First-principles data

formula, space group, theory, remark, formation energy [eV per atom]
TiAlSb, P4/nmm, HSE06, -, -0.31
monoclinic HgCu3O2, #3, PBEsol+D3, doubtful: it includes the strain energy of another functional's geometry, -0.19
orthorhombic ScMoN3, #63, r2SCAN, -, -1.02
H5NCl2, Imm2, PET-OMat-S+D3(BJ) (machine-learned potential), -, -0.76
orthorhombic Ta2VGe6, #21, r²SCAN+rVV10, -, -0.19
rhombohedral Ca2Pt3Rh, #166, r²SCAN+SOC, -, -0.90
Cu3O, P-31m, optB88-vdW, -, -0.33
rhombohedral ZrNbC2, #166, r²SCAN-L, -, -0.87
ZrTiNb2Si2, P4mm, revTPSS, -, -0.70
Ge3SnTe4, R-3m, LDA, doubtful: it includes the strain energy of another functional's geometry, -0.09
triclinic Al2Ti4O11, #2, rVV10, -, -3.09
NaMgVO4, Cmcm, MS1, -, -2.54
tetragonal Sc4YN5, #87, LDA, doubtful: it includes the strain energy of another functional's geometry, -2.24
monoclinic ScGe2SbSe2S3, #8, LDA, doubtful: it includes the strain energy of another functional's geometry, -0.68
trigonal Ga2Al2P3Sb, #156, r2SCAN, -, -0.48
hexagonal CaCuSb, #194, MS0, -, -0.71
tetragonal Sr2CaLaIr, #123, BLYP, -, -0.35
triclinic AsCl2Br, #1, r²SCAN+D3(BJ), -, -0.79
cubic Hf2MoPt, #225, WC, -, -0.64
trigonal In2Al2PSb3, #156, rev-vdW-DF2, -, -0.13
NbRuC, P3m1, MS2, doubtful: it includes the strain energy of another functional's geometry, -0.03
monoclinic YBiS2Se, #10, rVV10, -, -1.24
ScZrIr2, Fm-3m, r2SCAN, -, -1.00
TiZr2Ru, I4/mmm, r²SCAN+SOC, -, -0.33